DFT results

formula, case, theory, remark, result
N2H4 adsorbed on Ru(0001) precovered with 2.9 PF3 per nm², 1.02 nm² cell, RPBE//rev-vdW-DF2, the same calculation in rev-vdW-DF2 missed its lab check on clean surfaces, adsorption energy (negative if bound) -0.99 eV; change in adsorption energy from the clean surface (positive if weaker) -0.21 eV
"CO adsorbed on the bare W₂N(001) surface (tetragonal, β-Mo₂N structure)", "non-dissociative adsorption, θ = 0.68 nm⁻²", vdW-DF2, "the same calculation in r2SCAN+rVV10 missed its lab check; the surface is metastable, as it has a lower form", adsorption energy (negative if bound) -1.72 eV
adsorbed Mo(C₆H₆)(CO)₃ on Mo(110) with preadsorbed CO at 9.1 per nm², A = 1.75 nm², RPBE//rev-vdW-DF2, the same calculation in rev-vdW-DF2 missed its lab check on clean surfaces, adsorption energy (negative if bound) -1.08 eV
Al(CH₃)₃ on Al-terminated Al₃Ta(110) with 17.9 Ta atoms per nm² preadsorbed, A = 1.4 nm², r2SCAN+rVV10//rev-vdW-DF2, the same calculation in rev-vdW-DF2 missed its lab check on clean surfaces; an adsorbed state may be short-lived; it may split as it lands, adsorption energy (negative if bound) -3.72 eV
"Cl₂ on GaN(0001), top Ga atoms three-quarters NH₂-terminated and one-quarter NH₃-terminated", "non-dissociative adsorption, θ = 0.95 nm⁻²", r2SCAN+rVV10, not checked against measurements; the slab has an unscreened polarization field, adsorption energy (negative if bound) -0.61 eV
"Al(CH₃)₂Cl(ads) on (Al,Ir)-terminated IrAl(110) with CH₂CHCH₂(ads) already present at 2.9 nm⁻²", A = 1.02 nm², r2SCAN+rVV10//rev-vdW-DF2, the same calculation in rev-vdW-DF2 missed its lab check on clean surfaces, adsorption energy (negative if bound) -2.12 eV; change in adsorption energy from the clean surface (positive if weaker) 0.08 eV
vtms adsorbed on Al/Cu-terminated θ-CuAl2(101), "vtms: vinyltrimethylsilane, SiC5H12", optB88-vdW//rev-vdW-DF2, the same calculation in rev-vdW-DF2 missed its lab check, "adsorption energy (negative if bound) -0.98 eV; formation energy (against CH4(g), SiH4(g) and H2(g)) 2.10 eV"
adsorbed SiI₃CH₃ on Si/Ti-terminated Ti₅Si₃(0001), -, RPBE//rev-vdW-DF2, "the same calculation in rev-vdW-DF2 missed its lab check; the program warned about an electronic state; some starts fell apart, so it may be short-lived", "adsorption energy (negative if bound) -0.36 eV; formation energy (against CH4(g), SiH4(g), HI(g) and H2(g)) -1.95 eV"
CH₃ adsorbed on Si-terminated PtSi(011) (axes b < a < c) with 15.8 Si per nm² adsorbed beforehand, A = 1.58 nm², RPBE//rev-vdW-DF2, the same calculation in rev-vdW-DF2 missed its lab check on clean surfaces; the surface itself rearranges; the layer rearranges into a lower form than its reference; the search may have missed a lower arrangement of the layer, adsorption energy (negative if bound) -2.51 eV; change in adsorption energy from the clean surface (positive if weaker) 0.14 eV
Mo((CH3)3CN)2(N(CH3)2)2 adsorbed on Si-terminated tetragonal MoSi2(112) precovered with 4.8 CH3 per nm², A = 1.65 nm², RPBE//rev-vdW-DF2, the same calculation in rev-vdW-DF2 missed its lab check on clean surfaces, adsorption energy (negative if bound) 0.37 eV
H2O adsorbed on Ir(111) precovered with 7.8 Cl per nm², 1.03 nm² cell, rev-vdW-DF2, "this method missed its lab check on clean surfaces; the layer rearranges into a higher form than its reference, and a lower one may exist; the search may have missed a lower arrangement of the layer", adsorption energy (negative if bound) -0.83 eV; change in adsorption energy from the clean surface (positive if weaker) -0.30 eV
AsH₃ on unpassivated AlN(10-10), "non-dissociative adsorption, θ = 1.08 nm⁻²", ωB97M-V//r2SCAN+rVV10, "not checked against measurements; at best metastable, as a reacted form is lower in r2SCAN+rVV10", adsorption energy (negative if bound) -0.94 eV
NF₃/Ge(100)-(2×1) with OH and H on opposite ends of each dimer and every OH on the same side of the row, "non-dissociative adsorption, θ = 0.78 nm⁻²", HSE06-D3//r2SCAN+rVV10, "not checked against measurements; at best metastable, as a reacted form is lower in r2SCAN+rVV10", adsorption energy (negative if bound) -0.14 eV
bare ZrN(100) with adsorbed ethanol, "non-dissociative adsorption, θ = 0.73 nm⁻²", vdW-DF2, the same calculation in r2SCAN+rVV10 missed its lab check, adsorption energy (negative if bound) -0.86 eV
SiH(CH3)3 adsorbed on Pt(111), -, rev-vdW-DF2, this method missed its lab check, "adsorption energy (negative if bound) -0.52 eV; formation energy (against CH4(g), SiH4(g) and H2(g)) 0.17 eV"
AlCl₂I on Al-terminated NiAl(100), -, optB88-vdW//rev-vdW-DF2, "the same calculation in rev-vdW-DF2 missed its lab check; some starts fell apart, so it may be short-lived", "adsorption energy (negative if bound) -2.97 eV; formation energy (against Al(s), HCl(g), HI(g) and H2(g)) -6.13 eV"
"MeOH adsorbed on bare Si(111), with adatoms and rest atoms (2×2)", "non-dissociative adsorption, θ = 0.65 nm⁻²", rev-vdW-DF2//r2SCAN+rVV10, the same calculation in r2SCAN+rVV10 missed its lab check, adsorption energy (negative if bound) -0.46 eV
"CO₂ adsorption on fluorinated bixbyite In₂O₃(111), bridging F coverage 3.4 nm⁻²", "non-dissociative adsorption, θ = 0.56 nm⁻²", HSE06-D3//r2SCAN+rVV10, not checked against measurements; a bond of the surface opens, adsorption energy (negative if bound) -0.51 eV
dicobalt hexacarbonyl tert-butylacetylene adsorbed on bare β-Ga2O3(010), "non-dissociative adsorption, θ = 0.73 nm⁻²", ωB97M-V//r2SCAN+rVV10, "not checked against measurements; the surface is metastable, as it has a lower form", adsorption energy (negative if bound) -2.23 eV
"NO adsorbed on bare θ-TaN(0001), ending in Ta", "coverage 1.12 per nm², intact", RPBE, "the same calculation in r2SCAN+rVV10 missed its lab check; the surface is metastable, as it has a lower form; at best metastable, as a reacted form is lower in r2SCAN+rVV10", adsorption energy (negative if bound) -3.90 eV
BCl₃ adsorbate on a fluorinated wz-ZnO(0001) slab with 5.6 bridging F per nm², "non-dissociative adsorption, θ = 0.92 nm⁻²", r2SCAN+rVV10, not checked against measurements; the slab has an unscreened polarization field; a bond of the surface opens, adsorption energy (negative if bound) -2.30 eV
"RhCl(CO)₂(ads) on (Al,Rh)-terminated RhAl(110) with CH₃CH(CH₂)CH₃(ads) already present at 3.0 nm⁻²", A = 1.01 nm², r2SCAN+rVV10//rev-vdW-DF2, the same calculation in rev-vdW-DF2 missed its lab check on clean surfaces, adsorption energy (negative if bound) -3.70 eV
Ni(dmap)2 adsorbed on Ni/Si-terminated NiSi(111) precovered with 10.4 O per nm², "1.54 nm² cell, dmap: 1-dimethylamino-2-propoxide", r2SCAN+rVV10//rev-vdW-DF2, the same calculation in rev-vdW-DF2 missed its lab check on clean surfaces; the surface itself rearranges; the layer rearranges into a lower form than its reference; an adsorbed state may be short-lived; the layer has a lower arrangement that the search missed; may include a further rebuilding of the surface, adsorption energy (negative if bound) -3.70 eV
Rh(MeCp)(chd) adsorbed on Rh(211) precovered with 7.9 O per nm², "1.78 nm² cell, chd: 1,3-cyclohexadiene", RPBE//rev-vdW-DF2, "the same calculation in rev-vdW-DF2 missed its lab check on clean surfaces; the layer rearranges into a higher form than its reference, and a lower one may exist; an adsorbate's ring lies on the surface, and has nearly left its metal", adsorption energy (negative if bound) 1.92 eV